| crystal | system | functional | remark | result |
|---|---|---|---|---|
| a-HfSiO$_{4}$ | reaction Hf-O + H2 → Hf-H + H-O of one molecule with one Hf-O bond, at one 2.1 Å bond picked for a low transition state, with the attacked Hf bonded to 5 O, and the leaving O to 3 Hf at angles of 97° and 108° to the bond, before the molecule comes | r2SCAN+rVV10 | a learned potential made the glass | Bader atomic charge Q of the attacked hafnium centre 2.61 e; AIM charge on the departing oxygen atom -1.28 e |
| a-Hf$_{2}$Si$_{2}$O$_{5}$N$_{2}$ | reaction Hf-O + H2O → Hf-OH + H-O of one molecule with one Hf-O bond, saddle-point configuration, one Hf–O bond (2.21 Å) picked for low saddle-point energy, attacked Hf bound to 6 O, leaving O shared by 3 Hf, angles of 99° and 137° with this bond | r2SCAN+rVV10 | a learned potential made the glass; other bonds change too; the attacked bond doesn't fully break | Bader atomic charge Q of the attacked hafnium centre 2.63 e; AIM charge on the departing oxygen atom -1.32 e; Bader charge of the oxygen from the molecule -1.32 e; AIM charge on the hydrogen atom being transferred 0.62 e |
| a-HfO$_{2}$ | reaction Hf-O + H2 → Hf-H + H-O of one molecule with one Hf-O bond, at one 1.91 Å bond picked for a low product, with the attacked Hf bonded to 6 O, and the leaving O to 2 Hf at an angle of 140° to the bond, before the molecule comes | r2SCAN+rVV10 | a learned potential made the glass | Bader atomic charge Q of the attacked hafnium centre 2.62 e; AIM charge on the departing oxygen atom -1.21 e |